{"formula": "Hf₆AuGa intermetallic", "sg": "Pm3̄, No. 200", "xc": "DFT-r2SCAN", "elastic stiffness constant C11 [GPa]": 253, "elastic stiffness constant C12 [GPa]": 58.4, "elastic stiffness constant C44 [GPa]": 54.6}